Computed values

trigonal Rh2Pt in P-3m1, (0001) surface plane, d_slab = 6.6 Å by HSE03+SOC => density of states within about 0.2 eV of the Fermi level 1.392 states/eV per atom
cubic MnCo3Se4 in P-43m, neutral Mn_Co center, 32-atom simulation cell by DFT-PBEsol => density of states within about 0.4 eV of the Fermi level 0.907 states/eV per atom, spin polarisation near the Fermi level -0.61 %, net spin moment of the cell 7.301 μB, largest spin moment on one atom 2.258 μB
orthorhombic SrCo2O3 in Cmmm by DFT-HSE06 => magnetic moment 0.33 μB/atom
orthorhombic GeS2 in Fdd2, (010) surface plane, d_slab = 20.7 Å by vdW-DF3-opt2 (remark: doubtful: it includes the strain energy of another functional's geometry) => surface energy 0.32 J/m2
rhombohedral Ir3S8 in R-3, As_S center (3-fold site), 1/24 substitution by r2SCAN+SOC => density of states within about 0.4 eV of the Fermi level 0.209 states/eV per atom
monoclinic PdNb2S6 in C2/m, Br_S center (site 2 of 3), 1/18 substitution by rVV10 => substitution energy 0.12 eV
tetragonal Zr3GeO8 in I-42m, La_Zr center (4-fold site), 1/6 substitution by DFT-HSE06 (remark: doubtful: it includes the strain energy of another functional's geometry) => substitution energy 3.91 eV
L12 Pt3Ag in Pm-3m, Zn_Pt center, 1/24 substitution by DFT-r2SCAN => density of states within about 0.4 eV of the Fermi level 0.797 states/eV per atom